Within HSE06, Fe3(AsO4)2(O2)4 (P-1) is found to have a largest magnitude of the magnetisation integrated over one Fe-centred atomic sphere of 3.91 Bohr magnetons and a largest magnitude of the magnetisation integrated over one O-centred atomic sphere of 0.51 Bohr magnetons.
Within HSE06, AgTcO4F (P-1, triclinic) is found to have a largest magnitude of the magnetisation integrated over one Ag-centred atomic sphere of 0.54 Bohr magnetons and a largest magnitude of the magnetisation integrated over one F-centred atomic sphere of 0.12 Bohr magnetons.
Bi2ZnRhO6 (R3, rhombohedral) was studied in HSE06, where its largest magnitude of the magnetisation integrated over one Rh-centred atomic sphere equals 0.53 Bohr magnetons.
Within HSE06, K3AgZn2F9 (P-3m1, trigonal) is found to have a largest magnitude of the magnetisation integrated over one Ag-centred atomic sphere of 0.66 Bohr magnetons.
Within HSE06, Li3Fe2Cl8 (C2/m, monoclinic) is found to have a largest magnitude of the magnetisation integrated over one Fe-centred atomic sphere of 4.09 Bohr magnetons and a largest magnitude of the magnetisation integrated over one Cl-centred atomic sphere of 0.16 Bohr magnetons.
CeMoF6 (P312, trigonal) was studied in HSE06, where its largest magnitude of the magnetisation integrated over one Mo-centred atomic sphere equals 1.76 Bohr magnetons and its largest magnitude of the magnetisation integrated over one Ce-centred atomic sphere equals 0.94 Bohr magnetons.
Within HSE06, Cs3K2ScF9 (P-3m1, trigonal) is found to have a largest magnitude of the magnetisation integrated over one F-centred atomic sphere of 0.34 Bohr magnetons.
Within HSE06, Y5Ir2O12 (C2/m, monoclinic) is found to have a largest magnitude of the magnetisation integrated over one Ir-centred atomic sphere of 0.82 Bohr magnetons and a largest magnitude of the magnetisation integrated over one O-centred atomic sphere of 0.14 Bohr magnetons.
LiPa4O10 (I4/m) was studied in HSE06, where its largest magnitude of the magnetisation integrated over one Pa-centred atomic sphere equals 0.43 Bohr magnetons.
Na3Fe2Cl8 (C2/m, monoclinic) was studied in HSE06, where its largest magnitude of the magnetisation integrated over one Fe-centred atomic sphere equals 4.09 Bohr magnetons and its largest magnitude of the magnetisation integrated over one Cl-centred atomic sphere equals 0.16 Bohr magnetons.
Rb2RhBr2Cl4 (I4/mmm, tetragonal) was studied in HSE06, where its largest magnitude of the magnetisation integrated over one Rh-centred atomic sphere equals 0.69 Bohr magnetons.
La2Rh2O7 (Fd-3m) was studied in HSE06, where its largest magnitude of the magnetisation integrated over one Rh-centred atomic sphere equals 0.65 Bohr magnetons.